- BaO3 (barium oxide) in Aea2, (010) facet, 7.1 Å film: HSEsol+SOC calculated lowest direct bandgap 4.412 eV
- In5GaAl2As8 (indium gallium aluminum arsenide) in Amm2: DD-PBE0 calculated band gap 0.69 eV
- KTlS (potassium thallium sulfide) in P2_1/m, (100) facet, 16.7 Å film: HSE06 CBM depth below vacuum 1.59 eV
- Cu4Ga3FeS8 (copper gallium iron sulfide) in C2: PBEsol (remark: doubtful: it relaxed to a cell whose proportions differ from the given one's by over 8%) average volume per atom 18.4 Å^3/atom